DFT results

We ran HSE on a complex of an Al-on-Zr substitution and a W-on-Hf substitution in ordered Hf0.5Zr0.5O2 [Pc] (chemically ordered alloy) and found that its association energy for Fermi level in the middle of the gap (energy released on pairing) is 0.67 eV and its association energy for neutral pair from neutral constituents (energy released on pairing) is 2.79 eV.

We ran HSE on the (010) surface of Al10Ge2O19 [Cmc21] (ending in AlO2 over Al, from the bulk band edges) and found that its electron affinity (EA) is 4.5 eV.

We ran PBE0 on a complex of a Cl-on-O substitution and a Si-on-Zr substitution in monoclinic zirconia [P2_1/c] (remark: the host may rearrange around Cl_O–Si_Zr(+3)) and found that its association energy for Cl_{O}^2+ + Si_{Zr}^1+ → (Cl_{O}-Si_{Zr})^3+ (energy released on pairing) is 1.38 eV.

When the Y vacancy in Rb2YScTe4 [P2/m] (under the most favorable growth conditions for the defect) is calculated with r2SCAN+rVV10 with HSE06 band edges (remark: further charges may be stable), the formation energy at the VBM for charge state +1 is 1.64 eV, the formation energy at the VBM for charge state -1 is 3.12 eV, the formation energy at the VBM for charge state -2 is 3.64 eV and the formation energy at the VBM for charge state -3 is 4.66 eV.